We ran PBEsol (partly with r²SCAN force constants) + T-matrix and Boltzmann transport on Ni at an interstitial site (Ni_i) in monoclinic HfO2 (q = +2, without phonon-carrier scattering, orientational average) (remark: the same calculation in r2SCAN missed its lab check on dopants that give free carriers; the defect's scattering is probably a little low; the host's anharmonic force constants fit less well than usual) and found that its lattice thermal conductivity at 300 K (1e17 defects/cm³) is 13.1 W/(m K), its lattice thermal conductivity at 300 K (1e18 defects/cm³) is 13.1 W/(m K), its lattice thermal conductivity at 300 K (1e19 defects/cm³) is 12.9 W/(m K), its lattice thermal conductivity at 300 K (1e20 defects/cm³) is 11.3 W/(m K) and its lattice thermal conductivity at 300 K (1e21 defects/cm³) is 6.59 W/(m K).